Calculated properties

Q: What does DFT-r2SCAN give for the (10$\bar{1}$0) facet of Sn$_{2}$AuCo$_{3}$ (P$\bar{3}$m1, #164) (3.7 Å thin film)?
A: The mean distance to the nearest neighbour is 2.510 Å, the distance between the film's outermost nuclei is 3.305 Å and the shortest distance between two atoms is 2.377 Å.

Task: estimate the DFT-r2SCAN result for the (101) facet of Al$_{4}$Co$_{5}$W (P4/mmm, #123) (10.9 Å thin film).
Answer: mean distance to the nearest neighbour 2.405 Å, distance between the film's outermost nuclei 10.46 Å and shortest distance between two atoms 2.335 Å

Task: estimate the r2SCAN+D3(BJ) result for an atomically thin sheet of HfTaS₂Se₂ (Cm, No. 8) (1 layer).
Answer: mean distance to the nearest neighbour 2.533 Å, height between the outermost atoms 3.272 Å, lattice constant a 3.553 Å and lattice constant b 12.34 Å

Q: What does DFT-HSE06 give for the (11-20) surface of Cd3Hg2SeTe4 (R3m) (9.1 Å film)?
A: The mean distance to the nearest neighbour is 2.735 Å, the distance between the film's outermost nuclei is 7.534 Å and the shortest distance between two atoms is 2.613 Å.

Task: estimate the DFT-r2SCAN result for the (10-10) surface of TiNb2Zn6 (P6/mmm) (12.6 Å film).
Answer: mean distance to the nearest neighbour 2.563 Å, distance between the film's outermost nuclei 10.89 Å and shortest distance between two atoms 2.389 Å

Q: What does DFT-r2SCAN give for the (001) surface of ScPtIn2 (Cmcm) (7.6 Å film)?
A: The mean distance to the nearest neighbour is 2.773 Å, the distance between the film's outermost nuclei is 6.711 Å and the shortest distance between two atoms is 2.727 Å.

Q: What does DFT-r2SCAN give for the (111) facet of Ir$_{3}$U (Pm$\bar{3}$m, #221) (6.9 Å thin film)?
A: The mean distance to the nearest neighbour is 2.760 Å, the distance between the film's outermost nuclei is 4.899 Å and the shortest distance between two atoms is 2.725 Å.

Q: What does DFT-r2SCAN give for the (10$\bar{1}$0) facet of Cu$_{2}$V (P6/mmm, #191) (14.3 Å thin film)?
A: The mean distance to the nearest neighbour is 2.396 Å, the distance between the film's outermost nuclei is 13.17 Å and the shortest distance between two atoms is 2.394 Å.

Task: estimate the DFT-PBEsol result for a (100) thin film of Ga$_{2}$InAuLa (approximately 9 Å in thickness, {100}-oriented in the parent tetragonal frame, aluminum in place of the outermost gallium).
Answer: mean distance to the nearest neighbour 2.736 Å, height between the outermost atoms 7.173 Å and distance from a replaced site to the nearest atom of the rest of the film 2.557 Å

Task: estimate the DFT-PBEsol result for the (100) facet of Sc$_{2}$BaAs$_{2}$ (I4/mmm, #139) (6.6 Å thin film).
Answer: mean distance to the nearest neighbour 2.786 Å, distance between the film's outermost nuclei 4.593 Å and shortest distance between two atoms 2.584 Å

Task: estimate the DFT-r2SCAN result for the (11-20) surface of YInSn (P3m1) (11.4 Å film).
Answer: mean distance to the nearest neighbour 2.997 Å, distance between the film's outermost nuclei 10.08 Å and shortest distance between two atoms 2.860 Å

Task: estimate the DFT-r2SCAN result for the (001) facet of ordered SnAs$_{0.8}$P$_{0.2}$ (I4/mmm, #139) (14.2 Å thin film).
Answer: mean distance to the nearest neighbour 2.792 Å, distance between the film's outermost nuclei 11.29 Å and shortest distance between two atoms 2.745 Å

Q: What does DFT-PBEsol give for the (010) facet of Ru$_{2}$Cr (Pnma, #62) (6.0 Å thin film)?
A: The mean distance to the nearest neighbour is 2.416 Å, the distance between the film's outermost nuclei is 4.020 Å and the shortest distance between two atoms is 2.339 Å.

Task: estimate the DFT-r2SCAN result for the (110) facet of InRu$_{3}$Nb$_{2}$ (P4/mmm, #123) (4.5 Å thin film).
Answer: mean distance to the nearest neighbour 2.551 Å, distance between the film's outermost nuclei 2.839 Å and shortest distance between two atoms 2.455 Å

Task: estimate the DFT-PBEsol result for a (100) film of Fe4Ni5 (about 11 Å thick ({110} on the underlying cubic axes), with Ru for the outermost Fe).
Answer: mean distance to the nearest neighbour 2.419 Å, height between the outermost atoms 9.972 Å and distance from a replaced site to the nearest atom of the rest of the film 2.456 Å

Task: estimate the DFT-PBEsol result for the (110) facet of L10 NiCo (8.6 Å thin film).
Answer: mean distance to the nearest neighbour 2.393 Å, distance between the film's outermost nuclei 6.800 Å and shortest distance between two atoms 2.375 Å